Computed values

| Formula | Case | Method | Remark | Result |
|---|---|---|---|---|
| the aqueous cleavage of the Ge-Ge bond of GeH2F-GeH3 (a cluster model of germanium) by HF2⁻ | 3 further explicit waters, etchant at 1 mol/L, associative path | LC-ωPBE-D3(BJ)/SMD//B3LYP-D4 | this method missed its lab check; no saddle was found, so a constrained structure stands in for it | Gibbs free energy of the first transition state (Ge-F bond formation) relative to the separated reactants at 25 °C 34.0 kJ mol⁻¹ |
| the aqueous cleavage of the W-O bond of WO2(OH)-OWO2OH (a cluster model of WO3) by H2PO4⁻ | 3 further explicit waters, etchant at 1 mol/L, a path on which the metal first binds the new group | PBE0-D3(BJ)/SMD//B3LYP-D4 | this method missed its lab check; in ωB97M-V/SMD it lies below a neighboring minimum, so is no barrier from that side; includes the metal's uptake of water; the metal may hold too few waters; forms with a further bridge, which can be much lower, were left out | ΔG at 25 °C from the separated reactants to the first transition state (W–O bond formation with hydrogen transfer) -40.9 kJ mol⁻¹ |
| H$_{2}$O$_{2}$-induced oxidation in water of the Ga–As linkage in a Ga(OH)$_{2}$(H$_{2}$O)–AsH$_{2}$ cluster representing GaAs | microsolvated by 4 additional H2O, c(etchant) = 1 mol/L, oxidation in multiple steps | ωB97M-V/SMD//B3LYP-D4 | this method missed its lab check; probably too high, as this functional overestimates saddles with a long O-O bond; includes the metal's uptake of water; the metal may hold too few waters | Gibbs energy of the first transition state relative to the separated reactants (As-O forms, O-O breaks and 2 H transfers, 25 °C) 105.8 kJ/mol |
| aqueous reaction of HF with the hydrogen-terminated Si10 cage that cleaves the SiF$_{2}$-Si bond at an edge site representing the (100) surface | 3 additional explicit water molecules, 1 M etchant, associative mechanism | PBE0-D3(BJ)/SMD//B3LYP-D4 | this method missed its lab check; in ωB97M-V/SMD it lies below a neighboring minimum, so is no barrier from that side | ΔG at 25 °C from the separated reactants to the first transition state (Si–F bond formation with hydrogen transfer) 37.5 kJ mol⁻¹ |
| Si-H scission by OH⁻ (aq., Si(GeH$_{3}$)$_{2}$F-H cluster for SiGe) | 3 additional explicit water molecules, 1 M etchant, associative mechanism | ωB97M-V/C-PCM//B3LYP-D4 | this method missed its lab check; in ωB97M-V/SMD it lies below a neighboring minimum, so is no barrier from that side | first transition-state Gibbs energy referenced to infinitely separated reactants (silicon–oxygen bond formation and 2 hydrogen transfers, 25 °C) 32.1 kJ mol⁻¹ |
| the aqueous cleavage of the Si-O bond of Si(OH)3-OGe(OH)3 (a cluster model of SiGe's oxide) by water (helped by H3PO4) | 3 further explicit waters, etchant at 1 mol/L, associative path | ωB97M-V/C-PCM//B3LYP-D4 | this method missed its lab check; in ωB97M-V/SMD it lies below a neighboring minimum, so is no barrier from that side | Gibbs free energy of the first transition state (Si-O bond formation) relative to the separated reactants at 25 °C 53.2 kJ mol⁻¹ |
| aqueous cleavage of the Si-N bond of Si(NH2)2-NH in the ring Si(NH2)2NH(SiH2NH)2 (a cluster model of silicon nitride) by F⁻ | 3 additional explicit water molecules, 1 M etchant, associative mechanism | ωB97M-V/C-PCM//B3LYP-D4 | this method missed its lab check; in ωB97M-V/SMD it lies below a neighboring minimum, so is no barrier from that side | Gibbs free energy of the first transition state (Si-F bond formation) relative to the separated reactants at 25 °C 52.4 kJ mol⁻¹ |
| aqueous oxidation of the Si-Si bond of SiH(OSiH3)(SiH3)-SiH3 (a cluster model of silicon's native oxide) by H2O2 | microsolvated by 3 additional H2O, c(etchant) = 1 mol/L, oxidation in multiple steps | r2SCAN-D4/SMD//B3LYP-D4 | this method missed its lab check; in ωB97M-V/SMD it lies below a neighboring minimum, so is no barrier from that side | first transition-state Gibbs energy referenced to infinitely separated reactants (silicon–oxygen bond formation and 2 hydrogen transfers, 25 °C) 56.9 kJ mol⁻¹ |
| oxidation of the Si-Si bond in the silicon cluster model Si(SiH$_{3}$)(OH)$_{2}$-SiH$_{3}$ by aqueous H$_{2}$O$_{2}$/HCl | 3 additional explicit water molecules, 1 M preassociated etchant, stepwise oxidation | r2SCAN-D4/SMD//B3LYP-D4 | this method missed its lab check; in ωB97M-V/SMD it lies below a neighboring minimum, so is no barrier from that side | ΔG at 25 °C from the separated reactants to the first transition state (Si–O bond formation with hydrogen transfer) 49.0 kJ mol⁻¹ |
| the aqueous cleavage of the Ge-Si bond of GeH(SiH3)2-SiH3 (a cluster model of SiGe) by OH⁻ | 3 further explicit waters, etchant at 1 mol/L, direct path with no adduct | ωB97M-V/SMD//B3LYP-D4 | this method missed its lab check; no saddle was found, so a constrained structure stands in for it | free energy of activation for step 1 (Ge-Si bond rupture with Ge-O bond formation) relative to the separate reactants at 25 °C 121.9 kJ mol⁻¹ |
| Si–C bond oxidation by H$_{2}$SO$_{5}$ in aqueous solution for the SiF$_{3}$-CH$_{3}$ cluster model of low-k organosilicate glass | 3 additional explicit water molecules, 1 M preassociated etchant, stepwise oxidation | PBE0-D3(BJ)/SMD//B3LYP-D4 | this method missed its lab check; in ωB97M-V/SMD it lies below a neighboring minimum, so is no barrier from that side | ΔG at 25 °C from the separated reactants to the first transition state (Si–O bond formation with hydrogen transfer) 71.7 kJ mol⁻¹ |
| aqueous-phase oxidation of Ge(SiH$_{3}$)F$_{2}$-SiH$_{3}$ (a cluster representing SiGe) at the Ge-Si bond by the HO$_{2}$⁻ ion | microsolvated by 3 additional H2O, c(etchant) = 1 mol/L, oxidation in multiple steps | LC-ωPBE-D3(BJ)/SMD//B3LYP-D4 | this method missed its lab check; no saddle was found, so a constrained structure stands in for it | Gibbs free energy of the first transition state (Ge-O bond formation) relative to the separated reactants at 25 °C 23.5 kJ mol⁻¹ |
| aqueous Ge–H oxidation of germanium, modeled as a Ge(GeH$_{3}$)F$_{2}$-H cluster, with H$_{2}$O$_{2}$ as the oxidant | microsolvated by 3 additional H2O, c(etchant) = 1 mol/L, oxidation in multiple steps | LC-ωPBE-D3(BJ)/SMD//B3LYP-D4 | this method missed its lab check; in ωB97M-V/SMD it lies below a neighboring minimum, so is no barrier from that side | first transition-state Gibbs energy referenced to infinitely separated reactants (germanium–oxygen bond formation and 2 hydrogen transfers, 25 °C) 48.5 kJ mol⁻¹ |
| splitting of the germanium model compound GeH$_{2}$(GeH$_{3}$)-GeH$_{3}$ at the Ge-Ge bond by the OH⁻ anion in water | 3 additional explicit water molecules, 1 M etchant, direct pathway without adduct formation | ωB97M-V/SMD//B3LYP-D4 | this method missed its lab check; the vibrations don't confirm a saddle | Gibbs energy change ΔG at 25 °C on going from the separate reactants to the first transition state (in which Ge–O forms, Ge–Ge breaks and H is transferred) 87.0 kJ mol⁻¹ |
| the aqueous cleavage of the Ge-O bond of GeF3-OGe(OH)3 (a cluster model of GeO2) by HCl | 3 further explicit waters, etchant at 1 mol/L, its parts already together, associative path | ωB97M-V/SMD//B3LYP-D4 | this method missed its lab check; no saddle was found, so a constrained structure stands in for it | Gibbs free energy of the first transition state (Ge-O bond formation) relative to the separated reactants at 25 °C 13.8 kJ mol⁻¹ |
| aqueous cleavage of the Hf-N bond of Hf(NH2)3-NHHf(NH2)3 (a cluster model of a nitrogen-rich nitride of Hf) by HCl | 3 extra explicit H2O, [preassociated etchant] = 1 M, via initial coordination of the entering group to the metal | ωB97M-V/SMD//B3LYP-D4 | this method missed its lab check; the vibrations don't confirm a saddle; includes the metal's uptake of water; the metal may hold too few waters; forms with a further bridge, which can be much lower, were left out | Gibbs free energy of the first transition state (Hf-Cl bond formation) relative to the separated reactants at 25 °C -414.2 kJ mol⁻¹ |
| Ge(GeH$_{3}$)F$_{2}$-GeH$_{3}$ + HF reaction in water (Ge-Ge cleavage, Ge cluster model) | 3 additional explicit water molecules, 1 M etchant, direct pathway without adduct formation | ωB97M-V/SMD//B3LYP-D4 | this method missed its lab check; the vibrations don't confirm a saddle | Gibbs energy of the first transition state relative to the separated reactants (Ge-F forms, Ge-Ge breaks and 2 H transfers, 25 °C) 145.0 kJ/mol |
| aqueous-phase splitting of the Ga(OH)$_{2}$(H$_{2}$O)-OIn(OH)$_{2}$(H$_{2}$O) cluster at its Ga-O linkage by HCl (model for IGZO, ITO and other In, Ga, Zn or Sn oxides) | 3 extra explicit H2O, [preassociated etchant] = 1 M, via initial coordination of the entering group to the metal | LC-ωPBE-D3(BJ)/SMD//B3LYP-D4 | this method missed its lab check; the vibrations don't confirm a saddle; includes the metal's uptake of water; the metal may hold too few waters; forms with a further bridge, which can be much lower, were left out | Gibbs free energy of the first transition state (Ga-Cl bond formation) relative to the separated reactants at 25 °C -63.3 kJ mol⁻¹ |
| aqueous cleavage of the Si-O bond of Si(OH)2-O in the ring Si(OH)2O(Si(OH)2O)2 (a cluster model of strained SiO2) by water | microsolvated by 3 additional waters, in pure water, associative channel | r2SCAN-D4/SMD//B3LYP-D4 | this method missed its lab check; in ωB97M-V/SMD it lies below a neighboring minimum, so is no barrier from that side | first transition-state Gibbs energy referenced to infinitely separated reactants (silicon–oxygen bond formation and 2 hydrogen transfers, 25 °C) 55.6 kJ mol⁻¹ |
| Si-C hydrolysis step in acidic wet etching of low-k OSG (modeled by the SiF$_{3}$-CH$_{3}$ cluster) with aqueous H$_{3}$O⁺ | 1 further explicit water, etchant at 1 mol/L, associative path | DLPNO-CCSD(T)/CBS//B3LYP-D4 plus ωB97M-V/SMD solvation | this method missed its lab check; no saddle was found, so a constrained structure stands in for it; in ωB97M-V/SMD it lies below a neighboring minimum, so is no barrier from that side; with so few waters the separated reactants lie too high, so the etchant seems too reactive | Gibbs free energy of the first transition state (Si-O bond formation) relative to the separated reactants at 25 °C 71.6 kJ mol⁻¹ |
| aqueous oxidation of the Si-H bond of Si(OSiH3)2(SiH3)-H (a cluster model of silicon's native oxide) by HO2⁻ | microsolvated by 3 additional H2O, c(etchant) = 1 mol/L, oxidation in multiple steps | ωB97M-V/SMD//B3LYP-D4 | this method missed its lab check; no saddle was found, so a constrained structure stands in for it; in ωB97M-V/SMD it lies below a neighboring minimum, so is no barrier from that side | Gibbs free energy of the first transition state (Si-O bond formation) relative to the separated reactants at 25 °C 19.9 kJ mol⁻¹ |
| aqueous oxidation of the Si-Si bond of SiH(GeH3)(SiH3)-SiH3 (a cluster model of SiGe) by HO2⁻ | microsolvated by 3 additional H2O, c(etchant) = 1 mol/L, oxidation in multiple steps | LC-ωPBE-D3(BJ)/SMD//B3LYP-D4 | this method missed its lab check; the vibrations don't confirm a saddle | Gibbs free energy of the first transition state (Si-O bond formation) relative to the separated reactants at 25 °C 39.2 kJ mol⁻¹ |
| Ge–Ge bond oxidation in GeH$_{2}$(OH)-GeH$_{3}$ (a germanium cluster model) by H$_{2}$O$_{2}$ in aqueous solution | microsolvated by 3 additional H2O, c(etchant) = 1 mol/L, oxidation in multiple steps | PBE0-D3(BJ)/SMD//B3LYP-D4 | this method missed its lab check; in ωB97M-V/SMD it lies below a neighboring minimum, so is no barrier from that side | first transition-state Gibbs energy referenced to infinitely separated reactants (germanium–oxygen bond formation and 2 hydrogen transfers, 25 °C) 87.3 kJ mol⁻¹ |
| the aqueous cleavage of the Si-O bond of SiF3-OSiH3 (a cluster model of SiO2) by NH2O⁻ | 3 further explicit waters, etchant at 1 mol/L, associative path | ωB97M-V/C-PCM//B3LYP-D4 | this method missed its lab check; no saddle was found, so a constrained structure stands in for it; in ωB97M-V/SMD it lies below a neighboring minimum, so is no barrier from that side | ΔG at 25 °C from the separated reactants to the first transition state (Si–N bond formation with hydrogen transfer) 32.0 kJ mol⁻¹ |
| SiF$_{2}$O(SiH$_{2}$O) ring + OH⁻ reaction (aqueous, Si-O cleavage at SiF$_{2}$-O, strained SiO$_{2}$ cluster model) | 3 additional explicit water molecules, 1 M etchant, associative mechanism | ωB97M-V/C-PCM//B3LYP-D4 | this method missed its lab check; no saddle was found, so a constrained structure stands in for it; in ωB97M-V/SMD it lies below a neighboring minimum, so is no barrier from that side | ΔG at 25 °C from the separated reactants to the first transition state (Si–O bond formation with hydrogen transfer) 37.5 kJ mol⁻¹ |
| aqueous cleavage of the Ge-Si bond of GeH-Si at a corner of a ten-atom cage cut from silicon and capped with H, as on a (111) face, with Si elsewhere (a cluster model of SiGe) by OH⁻ | 3 additional explicit water molecules, 1 M etchant, direct pathway without adduct formation | PBE0-D3(BJ)/SMD//B3LYP-D4 | this method missed its lab check; no saddle was found, so a constrained structure stands in for it | G$_{rel}$(TS1) for Ge-O formation, Ge-Si scission and H transfer (T = 25 °C, separated reactants = 0) 130.9 kJ mol⁻¹ |
| aqueous Si–C hydrolysis by H2O in SiC or SiCO modeled as a Si(OH)$_{3}$-CH(SiH$_{3}$)$_{2}$ cluster | microsolvated by 3 additional waters, in pure water, associative channel | ωB97M-V/SMD//B3LYP-D4 | this method missed its lab check; in ωB97M-V/SMD it lies below a neighboring minimum, so is no barrier from that side | first transition-state Gibbs energy referenced to infinitely separated reactants (silicon–oxygen bond formation and 2 hydrogen transfers, 25 °C) 99.0 kJ mol⁻¹ |
| aqueous cleavage of the Si-Ge bond of Si(OSiH3)2(GeH3)-GeH3 (a cluster model of SiGe under its native oxide) by F⁻ | 3 additional explicit water molecules, 1 M etchant, associative mechanism | ωB97M-V/C-PCM//B3LYP-D4 | this method missed its lab check; in ωB97M-V/SMD it lies below a neighboring minimum, so is no barrier from that side | Gibbs free energy of the first transition state (Si-F bond formation) relative to the separated reactants at 25 °C 28.2 kJ mol⁻¹; Gibbs free energy of TS3 (Si-O bond formation) relative to the separated reactants at 25 °C 24.1 kJ mol⁻¹; Gibbs free energy of the fourth transition state (H transfer) relative to the separated reactants at 25 °C 23.5 kJ mol⁻¹ |
| aqueous cleavage of the Si-Si bond of Si(OSiH3)(SiH3)(OH)-SiH3 (a cluster model of silicon with oxygen) by HF | 3 additional explicit water molecules, 1 M etchant, associative mechanism | LC-ωPBE-D3(BJ)/SMD//B3LYP-D4 | this method missed its lab check; in ωB97M-V/SMD it lies below a neighboring minimum, so is no barrier from that side | first transition-state Gibbs energy referenced to infinitely separated reactants (silicon–fluorine bond formation and 2 hydrogen transfers, 25 °C) 48.2 kJ mol⁻¹ |
| GeH(GeH$_{3}$)F-GeH$_{3}$ + HF reaction in water (Ge-Ge cleavage, Ge cluster model) | 3 additional explicit water molecules, 1 M etchant, associative mechanism | r2SCAN-D4/SMD//B3LYP-D4 | this method missed its lab check; in ωB97M-V/SMD it lies below a neighboring minimum, so is no barrier from that side | first transition-state Gibbs energy referenced to infinitely separated reactants (germanium–fluorine bond formation and 2 hydrogen transfers, 25 °C) 32.9 kJ mol⁻¹; relative Gibbs energy of TS2 (Ge-Ge cleavage, 25 °C, separated reactants = 0) 138.9 kJ mol⁻¹; TS3 Gibbs energy vs. free reactants (2 H transfers, 25 °C) 133.4 kJ mol⁻¹ |
| breaking of the Si-O bond in a cluster model of SiO$_{2}$, Si(OH)F$_{2}$-OSiH$_{3}$, on reaction with F⁻ in the aqueous phase | 3 additional explicit water molecules, 1 M etchant, associative mechanism | LC-ωPBE-D3(BJ)/SMD//B3LYP-D4 | this method missed its lab check; no saddle was found, so a constrained structure stands in for it | Gibbs free energy of the first transition state (Si-F bond formation) relative to the separated reactants at 25 °C 37.2 kJ mol⁻¹ |
| water-induced Si–Ge bond scission in aqueous Si(GeH$_{3}$)$_{2}$(OH)-GeH$_{3}$ (a molecular model of SiGe) | microsolvated by 3 additional waters, in pure water, associative channel | ωB97M-V/C-PCM//B3LYP-D4 | this method missed its lab check; in ωB97M-V/SMD it lies below a neighboring minimum, so is no barrier from that side | ΔG at 25 °C from the separated reactants to the first transition state (Si–O bond formation with hydrogen transfer) 85.1 kJ mol⁻¹; Gibbs free energy of the fourth transition state (H transfer) relative to the separated reactants at 25 °C 70.1 kJ mol⁻¹ |